First-principles data

The Si–Ta complex (Si_Hf–Ta_Hf) in HfZrO4 in Pc, #7 (polar orthorhombic phase, Hf and Zr in alternate (001) planes, charge 0, spin 1/2, about C1 symmetry, nucleus: Ta with 7 O at 1.95 to 2.39 Å, part of the defect and with the most spin) was studied in DFT-HSE06 (remark: transition-metal guests' couplings missed their lab check; this charge is never the stable one; much of the isotropic part may be the PAW potential's error; the PAW potential made test molecules' isotropic parts too large; the orbital term is left out, and may be large; the isotropic part lacks core polarization; in a test radical the isotropic part was over 25% off the all-electron value), where its principal ¹⁸¹Ta HFCC (lowest in magnitude) equals -376 MHz, its intermediate-magnitude principal value of the ¹⁸¹Ta hyperfine coupling tensor equals -419 MHz and its largest-magnitude principal value of A(¹⁸¹Ta) equals -620 MHz.
Within CCSD(T)//ωB97X-D3(BJ), dissociative electron ionisation of isolated C2F5CH2OH to CF3CFCH2OH⁺ + F + 2e⁻ (cation rearranged) (parent molecule: 2,2,3,3,3-pentafluoro-1-propanol) is found to have a thermodynamic threshold energy at 0 K of 13.36 eV.
Within r2SCAN+rVV10, the band of the O-H stretch of weakly hydrogen-bonded OH bonded to Si (the lower in wavenumber of 2 such; 4 modes per cell) at the reacting site before the step O-H* + RuCpEt(CO)2 → O-Ru(C5H5)(CO)2* + C2H6 on α-cristobalite SiO2(101) slab bearing 4.9 single silanols (≡Si-OH) per square nanometer of surface (supercell cross-section 1.6 nm²) (remark: such values missed their lab check in r2SCAN+rVV10) is found to have an intensity-weighted harmonic frequency ΣI_iω_i/ΣI_i of 3696 1/cm and a ν̃_harm with H replaced by ²H of 2692 1/cm.
Within rev-vdW-DF2, an ordered monolayer of the phosphonic acid C11H26NO3P (R-PO(OH)2 → RPO3H* + H*, R = 11-aminoundecyl, H* on a surface anion) on bare monoclinic ZrO2(-111) (4.51 molecules per nm², 2 per cell) (remark: not checked against measurements; a proton has passed between the heads, so the equation gives their average form) is found to have a grafting energy per molecule from the vapour onto the ungrafted surface (favourable when negative) of -3.44 eV and an areal reaction energy ΔE/A (uncoated surface and gas as reference, ΔE < 0 favorable) of -15.5 eV/nm².
The Mg–H complex (Mg_Al–H_i) in w-AlN (total magnetization (μB): 0 for q = 0, 1 for q = -1, metastable minimum for q = -1) was studied in HISS (remark: one charge is never the lowest (negative U); such values missed their lab check), where its E_opt (vertical), electron photoionization to the conduction band from charge -1 equals 5.03 eV and its vertical emission energy for radiative hole capture at charge state -1 equals 1.58 eV.
Within r2SCAN+rVV10//rev-vdW-DF2, the bond-breaking step HCOOH* → COOH* + H* on fluorine-precovered molybdenum (321), 10.8 F nm⁻² (cell cross-section 1.11 nm^2) (remark: not checked against measurements; the layer rearranges into a higher form than its reference, and a lower one may exist) is found to have a reaction energy E_rxn, non-interacting separate adsorbates of -0.09 eV.
Within DFT-PBEsol, the band of the wag of SH2 bonded to Zn (the 3rd highest in wavenumber of 3 such; one mode per cell) at the reacting site after the step S-H* + MoO2Cl2 → S-MoO2Cl* + HCl on cubic (zinc-blende) ZnS(110) with H2S adsorbed two-thirds molecularly and one-third dissociatively as SH and H, at one molecule per surface Zn site (supercell cross-section 1.2 nm²) (remark: not checked against measurements; the product may have lower forms) is found to have an IR band intensity per simulation cell (electric field along the surface normal) of 0.9 km/mol.
Within r2SCAN+rVV10, the band of the C-H stretch of CH bonded to two C and Ir (the higher in wavenumber of 2 such; 4 modes per cell) at the reacting site before the step C5H5* + H* → CpH (earlier: CpH dissociates at a bond to H) on bare Ir(111) (1.0 nm² cell) (remark: such values missed their lab check in r2SCAN+rVV10) is found to have an ω_harm (lowest mode of the band) of 3159 1/cm and a harmonic frequency ω of the band's highest-frequency mode of 3192 1/cm.